Computed values

[r2SCAN molecular dynamics] bare Pt(111), one impact of a neutral 4 eV Xe atom, incident at 45° from the normal, on a line that passes 0.88 Å from Pt at the top and 1.29 Å from Pt at the top, slab at 0 K (remark: not checked against measurements; one trajectory, not a mean): Xe kinetic energy after reflection = 2.11 eV, energy ratio E1/E0 of the scattered Xe projectile = 52.7 %, angle of reflection θr of Xe relative to the normal = 45 degrees, deflection angle of the reflected Xe from its incoming direction = 90 degrees